Calculated properties

formula	space group	case	method	electron affinity χ [eV]	expt.
α-cristobalite-like CO<sub>2</sub> (100)	P4<sub>1</sub>2<sub>1</sub>2	4.1 Å thick	LDA	3.71	-
trigonal SnGe<sub>3</sub> (11-20)	P3m1	film thickness: 6.2 Å, termination: H	PBEsol	3.23	-
orthorhombic Pb<sub>3</sub>Se<sub>2</sub>Te (001)	Immm	19.8 Å thick	HSE06@PBE	4.02	-
Al2PAs	R3m	(11-20) surface, 9.9 Å film	HSEsol	4.49	-
BN	F-43m	(110) surface, 9.0 Å film	HSEsol	3.92	BN (cubic, F-43m): electron affinity -0.3 eV
trigonal CdHgBe<sub>2</sub>S<sub>4</sub> (11-20)	P3m1	9.3 Å thick	HSE06@PBE	3.68	-
1T-HfSe<sub>2</sub>	-	ultrathin sheet, 3L	HSE06@PBE	4.72	-
2H-AuAlO2	P63/mmc	(11-20) surface, 7.3 Å film	AM05	4.18	-